[PET-OMat-S (machine-learned potential)] TiMo3Si2C6 (P3m1), Nb_Ti defect, 1 out of 4: substitution energy E_sub = 0.8 eV
[GGA-PBEsol] Hf4Ti2Al3C3 (C2/c), neutral V_Al defect (site 2 of 2), supercell size: 24 atoms: density of states within about 0.4 eV of the Fermi energy = 0.483 states/eV per atom